La2SeSTe4 (Amm2) was studied in rVV10, where its energy of formation equals -1.29 eV/atom.